Simulation summary

Task: estimate the MACE-MPA-0 (machine-learned potential) result for AgInSeTe (R3m) (+2.4% biaxial strain in the (0001) plane, other dimensions held).
Answer: E(ε) − E(0) 11.03 meV/atom and mean in-plane stress (negative in compression) 2.168 GPa

Task: estimate the TPSS result for barium platinate (BaPtO3) (P63/mmc) (lattice fixed to that of BaNiO3) (remark: doubtful: the gap is so narrow that the bands may be inverted).
Answer: electron band mass 0.91 m_e

Task: estimate the r²SCAN result for ZnBe2BaB2O6F2 (P-3).
Answer: cell volume per atom 10.1 Å³ per atom

Q: What does r²SCAN give for NiPd3Fe3Mn (Pmm2) (remark: doubtful: the average over energy may be far from the value at the Fermi level itself, and can even change the other way)?
A: The density of electronic states g(E) within roughly 0.2 eV on either side of the Fermi level is 0.606 states/eV per atom.

Q: What does DD-r2SCANH give for SiH2F2 (C2/c)?
A: The theoretical minimum direct band gap is 11.04 eV.

Q: What does r²SCAN give for a sheet of Hf3TiS8 (+1.5% biaxial strain in its plane)?
A: The electron affinity (EA) is 5.65 eV.

Q: What does r2SCAN+rVV10 give for MoHf4S8Te2 (P3m1)?
A: The density of electronic states g(E) within roughly 0.4 eV on either side of the Fermi level is 0.294 states/eV per atom, the G_H is 25.41 GPa, the E_Hill is 61.87 GPa, the C11 is 130.2 GPa, the C12 is 24.64 GPa and the C13 is 9.44 GPa.

Q: What does r²SCAN give for CuW4Nb2Ta (R-3m)?
A: The density of electronic states g(E) within roughly 0.2 eV on either side of the Fermi level is 0.558 states/eV per atom, the G_H is 87.11 GPa, the E_Hill is 233.2 GPa, the C11 is 370.8 GPa, the C12 is 191.2 GPa and the C13 is 161.5 GPa.